r2SCAN predicts that tetragonal Ti$_{5}$NbFe$_{4}$ (P4/mmm) has a Wulff shape elongation of 1, an equilibrium crystal shape (ECS) flatness of 1.23, a largest {hkl} Wulff area fraction of 27 %, an average surface energy of the equilibrium crystal shape of 2.60 J/m², a formation energy at a particle size of 5 nm of 0.122 eV atom⁻¹ and an ECS sphericity of 0.94.

r2SCAN predicts that Ba2YPaO6 (Fm-3m) has an E$_{form}$ of -3.61 eV atom⁻¹.

r2SCANh predicts that FeGaTeO6 (P-31c) has an E$_{form}$ of -1.52 eV atom⁻¹.

HSE06 predicts that beta-magnesium diphosphate has an E$_{form}$ of -2.66 eV atom⁻¹.